beta-Nb2C in P-31m | r²SCAN | phonon-limited resistivity at 300 K along the best direction 30.50 μΩ cm
Na2SnS2 in #62, (001) slab | r2SCAN+rVV10 | ionization potential 4.00 eV
Ca2AlF7 in #62 | r²SCAN | density 3.12 g/cm³ | energy above competing phases 1 meV/atom | cohesive energy 5.48 eV/atom
Ag4(SeO4)Te in #198 | r²SCAN | calculated least direct gap 0.92 eV